First-principles data

- α-dilithium oxide, (311) surface plane, 9.7 Å thick film: HISS calculated direct gap E_g,dir 4.716 eV
- zirconium tritelluride, neutral Zr-on-Te antisite (Zr_Te) (next to 4 Zr) in a sheet, 32-site supercell, μ_Te at the Te-rich limit: PET-MAD-S 1.6 (machine-learned potential) energy of formation 4.87 eV